First-principles data

Within LAK, Ga4Al3As7 (space group R3m) (R3m order with 14% unlike pairs) is found to have an electron band mass of 0.14 m_0.

lithium hydrosulfide (space group Ama2, No. 40) was studied in PBE, where its calculated minimum direct band gap equals 3.451 eV.

As measured, WO3 (P21/c) has a bulk modulus of 27 GPa. Within PBEsol, tungsten trioxide (space group Pm-3m, No. 221) is found to have a compression modulus of 250 GPa.

Within PBEsol, Ta2SiGe (space group Pmm2, No. 25) (+0.5% [010] uniaxial strain) is found to have a longest Ta bond length in the first coordination shell of 3.167 angstrom and a mean ε_trans of -0.214 %.